Simulation summary

r2SCAN on r2SCAN+rVV10 geometries run on clean (0001) face of Al₂O₃ in the alpha phase, C atom (bonded to H and 2 C; one of 3 alike) of intact adsorbed pyridine, surface coverage 0.73 nm⁻² (remark: less sure, as electrons probably drifted into a level that the hole pulls down) finished: Bader charge of C (with the core hole, counting its charge) = -1.23 e, adsorbate's gain of Bader electrons with the core hole (which overstates the charge transfer) = 0.18
HSE06 (partly with r2SCAN force constants) + T-matrix and Boltzmann transport run on beta-gallium oxide (C2/m, monoclinic), B_Ga center, neutral defect, B off-center at the tetrahedral Ga site, directionally averaged (remark: the same calculation in r2SCAN missed its lab check) finished: threshold defect concentration (lowering the lattice thermal conductivity at 300 K by 10%) = 7.1e+19 cm⁻³
hybrid DFT (HSE06) run on AlSb (aluminum antimonide), Feᵢ center (remark: a lower state may be missing; spin-orbit coupling matters here, and is left out; less sure for a partly filled d or f shell; this method missed its lab check) finished: transition level above valence band (+1/0) = 1.33 eV, transition level below conduction band (+1/0) = 0.42 eV
r2SCAN+rVV10 run on Mo(NMe2)4 adsorbed on Si(100)-(2×1), with one H on each dimer atom, molecular adsorption, coverage 0.85 nm⁻² (remark: the gap nearly closes, so it's sensitive to the cell and method) finished: shortest nonbonded distance from adsorbate H to surface H = 2.27 Å
PBEsol + transition-state theory with r2SCAN vibrations run on Zr adatom on the Al/Zr-terminated (001) surface of CrB-type ZrAl, unreconstructed surface (remark: the same calculation in r2SCAN missed its lab check on pure metals' adatoms; its lowest form is Zr on Al's site plus Al adatom; a lower path may exist; this ideal face wouldn't be stable in equilibrium) finished: log10 of the defect's own diffusion coefficient in cm²/s at 300 °C (across [100]) = -19.1
detailed balance with unit sticking on r2SCAN+rVV10//rev-vdW-DF2 run on CH3C(CH3)NH adsorbed on Si-terminated hexagonal MoSi2(10-11) (remark: the same calculation in rev-vdW-DF2 missed its lab check on binding energies) finished: log10 of the desorption rate constant in s⁻¹ (200 °C) = -2.8, log10 of the desorption rate constant in s⁻¹ (300 °C) = 1.0, log10 of the desorption rate constant in s⁻¹ (400 °C) = 3.7
DFT-PBEsol run on bixbyite indium oxide (Ia3̄, cubic), migration of the N interstitial, path: the lowest for long-range travel, charge +3 (remark: not checked against measurements) finished: migration barrier = 0.86 eV
ωB97M-V//ωB97X-D3(BJ) run on gas-phase dissociative electron attachment e⁻ + ZnH(OiPr) → ZnH + OiPr⁻ (remark: not checked against measurements) finished: thermochemical threshold energy at 0 K = 2.04 eV